According to r2SCAN meta-GGA, HfTa$_{10}$O$_{25}$ in #115 (wavelength: 633, thickness: 10) has a reflectance contrast between polarisations at 633 nm of 25 points, a spectrally averaged (400–700 nm) volume-normalised absorption of a small nanosphere in water of 5.6 μm² per μm³, a spectrally averaged (700–1350 nm) volume-normalised absorption of a small nanosphere in water of 26.5 μm² per μm³ and an average interband ε$_2$ from 800 to 2500 nm of 6.6.
At the DFT (PBEsol) level, Cs$_4$HgC$_{16}$ in #164 (wavelength: 633, thickness: 10) shows a reflectance contrast between polarisations at 633 nm of 34 points and an a* minus b* in the CIE L*a*b* colour space of 2.
According to DFT (PBEsol), LiCaHg in #187 (wavelength: 633, thickness: 10) has a reflectance contrast between polarisations at 633 nm of 0 points.
According to DFT (PBEsol), SrZrSe$_2$ in #123 (wavelength: 633, thickness: 10) has a reflectance contrast between polarisations at 633 nm of 41 points, a spectrally averaged (400–700 nm) volume-normalised absorption of a small nanosphere in water of 18.6 μm² per μm³, a spectrally averaged (700–1350 nm) volume-normalised absorption of a small nanosphere in water of 21.2 μm² per μm³ and an average interband ε$_2$ from 800 to 2500 nm of 5.7.
At the DFT (PBEsol) level, Li$_2$RhBi in #216 (wavelength: 633, thickness: 10) shows a reflectance contrast between polarisations at 633 nm of 0 points, a spectrally averaged (400–700 nm) volume-normalised absorption of a small nanosphere in water of 28.5 μm² per μm³, a spectrally averaged (700–1350 nm) volume-normalised absorption of a small nanosphere in water of 10.1 μm² per μm³ and an average interband ε$_2$ from 800 to 2500 nm of 13.1.
According to r²SCAN+rVV10, Na$_2$Li$_3$Hg$_2$Bi$_5$ in #107 has a reflectance contrast between polarisations at 633 nm of 62 points.
At the r²SCAN+rVV10 level, Sr$_2$C$_7$P in #2 (wavelength: 633, thickness: 10) shows a reflectance contrast between polarisations at 633 nm of 10 points.